DFT results

1. La4Zn8In3Ga (Fmm2): r2SCAN formation enthalpy -0.5 eV/atom
2. rhombohedral ScInTe2 (R3m), point defect V_In (q = 0), 28-atom cell: HSE06 N(E) within ~0.4 eV of EF 0.125 states/eV per atom
3. CaZnTeO5 (C2/c): MACE-MPA-0 (machine-learned potential) atomic volume 14 Å³/atom
4. HfZr3CN3 (P4mm), Pb substituting for Zr (next to 6 N), 1 in 12: r2SCAN+SOC N(E) within ~0.4 eV of EF 0.266 states/eV per atom